Computed values

* PtSTe (Cm): DFT-r2SCAN near-Fermi-level density of states (DOS, window half-width ≈ 0.4 eV) 0.250 states/eV per atom
* NbWCN (Pmm2), Bi replacing W, with 25% bismuth: rev-vdW-DF2 near-Fermi-level density of states (DOS, window half-width ≈ 0.4 eV) 0.267 states/eV per atom
* TiNbSiGe (Cm), neutral vacancy on the Ge sublattice, supercell of 32 atoms: r²SCAN+SOC near-Fermi-level density of states (DOS, window half-width ≈ 0.4 eV) 0.524 states/eV per atom
* ZrV₂CN₂ (P3m1): optB88-vdW near-Fermi-level density of states (DOS, window half-width ≈ 0.4 eV) 0.667 states/eV per atom
* VW (Pm-3m): DFT-PBE near-Fermi-level density of states (DOS, window half-width ≈ 0.4 eV) 0.816 states/eV per atom, alloy formation energy referenced to the Im3̄m phases of vanadium and tungsten -64.65 meV per atom
* Ga3AlN3P (P3m1), In substituting for Ga (site 3 of 3), 1 in 12: DFT (LDA) near-Fermi-level density of states (DOS, window half-width ≈ 0.4 eV) 0.066 states/eV per atom
* gold (Au) (Im3̄m): MS2 near-Fermi-level density of states (DOS, window half-width ≈ 0.4 eV) 0.282 states/eV per atom
* NbWS3Se (Pmm2): SCAN near-Fermi-level density of states (DOS, window half-width ≈ 0.4 eV) 0.370 states/eV per atom
* Nb₃CN₂ (Amm2): DFT-PBEsol near-Fermi-level density of states (DOS, window half-width ≈ 0.4 eV) 0.262 states/eV per atom
* TaSnS4 (P-3m1): DFT (LDA) near-Fermi-level density of states (DOS, window half-width ≈ 0.4 eV) 0.294 states/eV per atom
* Co₃PtSi₄ (R3): DFT-PBE near-Fermi-level density of states (DOS, window half-width ≈ 0.4 eV) 0.365 states/eV per atom
* FePtPdNi (Pmmm), Co replacing Pt, with 12.5% cobalt: DFT (LDA) near-Fermi-level density of states (DOS, window half-width ≈ 0.4 eV) 0.961 states/eV per atom, spin polarisation near the Fermi level -48.79 %, cell spin magnetic moment 37.63 μ_B, largest atomic spin magnetic moment 3.039 μ_B
* Si2CGe (Pmm2): DFT-r2SCAN near-Fermi-level density of states (DOS, window half-width ≈ 0.4 eV) 0.151 states/eV per atom
* Al₅InGa₂N₆As₂ (Imm2): DFT-PBEsol (remark: doubtful: the k-mesh, or the interpolation on it, may be too coarse) near-Fermi-level density of states (DOS, window half-width ≈ 0.4 eV) 0.083 states/eV per atom
* copper iron selenide (CuFeSe₂) (P4/nmm): DFT (LDA) near-Fermi-level density of states (DOS, window half-width ≈ 0.4 eV) 0.836 states/eV per atom
* ZrTi₂N₃ (P3̄m1), neutral Zr on the Ti site, supercell of 24 atoms: DFT-r2SCAN near-Fermi-level density of states (DOS, window half-width ≈ 0.4 eV) 0.362 states/eV per atom
* Na3AgIn2 (Fd-3m), neutral Na vacancy, 24-atom cell: DFT-r2SCAN (remark: doubtful: the average over energy may be far from the value at the Fermi level itself, and can even change the other way) near-Fermi-level density of states (DOS, window half-width ≈ 0.4 eV) 0.306 states/eV per atom
* NbWS₄ (P6̄m2), Sb replacing S (next to 3 Nb), with 6.25% antimony: PBE+D3(BJ) near-Fermi-level density of states (DOS, window half-width ≈ 0.4 eV) 0.334 states/eV per atom
* LaIn3 (Pm-3m), neutral La vacancy, 32-atom cell: DFT-PBE near-Fermi-level density of states (DOS, window half-width ≈ 0.4 eV) 0.572 states/eV per atom
* PdCo₅ (P6̄m2), Fe replacing Co (site 3 of 3), with 20% iron: DFT-PBEsol near-Fermi-level density of states (DOS, window half-width ≈ 0.4 eV) 1.012 states/eV per atom, spin polarisation near the Fermi level -58.05 %, cell spin magnetic moment 9.63 μ_B, largest atomic spin magnetic moment 2.654 μ_B
* skutterudite iron triantimonide: DFT-PBE near-Fermi-level density of states (DOS, window half-width ≈ 0.4 eV) 0.731 states/eV per atom, spin polarisation near the Fermi level -67.74 %, largest atomic spin magnetic moment 0.972 μ_B
* Zr₄Nb₂CN₅ (P3m1), distant dopant pair: LDA (VWN) near-Fermi-level density of states (DOS, window half-width ≈ 0.4 eV) 0.321 states/eV per atom
* PdPtTe₂ (P2₁/m), Ag replacing Pt, with 25% silver: LAK near-Fermi-level density of states (DOS, window half-width ≈ 0.4 eV) 0.458 states/eV per atom
* RuCuAl₁₂ (Amm2): DFT-r2SCAN near-Fermi-level density of states (DOS, window half-width ≈ 0.4 eV) 0.388 states/eV per atom
* orthorhombic osmium diboride (Pmmn), C replacing B, with 25% carbon: DFT-r2SCAN near-Fermi-level density of states (DOS, window half-width ≈ 0.4 eV) 0.179 states/eV per atom
* L12 ScAl3 (Pm-3m), neutral Sc vacancy, 32-atom cell: DFT-PBE near-Fermi-level density of states (DOS, window half-width ≈ 0.4 eV) 0.351 states/eV per atom
* L10 CuNi (P4/mmm): DFT-PBE (remark: doubtful) near-Fermi-level density of states (DOS, window half-width ≈ 0.4 eV) 1.080 states/eV per atom
* niobium monoxide (NbO) (Pm3̄m), Sb replacing Nb, sublattice concentration 1/12: DFT-PBE near-Fermi-level density of states (DOS, window half-width ≈ 0.4 eV) 0.386 states/eV per atom
* L10 PdPt (P4/mmm), neutral vacancy on the Pd sublattice, supercell of 32 atoms: DFT-PBEsol near-Fermi-level density of states (DOS, window half-width ≈ 0.4 eV) 1.467 states/eV per atom
* MgAlB4 (Immm): r²SCAN+D3(BJ) near-Fermi-level density of states (DOS, window half-width ≈ 0.4 eV) 0.127 states/eV per atom
* WMoAgAl₅ (P4/mmm): DFT-r2SCAN (remark: doubtful: the average over energy may be far from the value at the Fermi level itself, and can even change the other way) near-Fermi-level density of states (DOS, window half-width ≈ 0.4 eV) 0.173 states/eV per atom
* Hf₂Ti₅N₇ (C2/m), C replacing N (site 4 of 4), with 14.3% carbon: DFT-PBEsol near-Fermi-level density of states (DOS, window half-width ≈ 0.4 eV) 0.367 states/eV per atom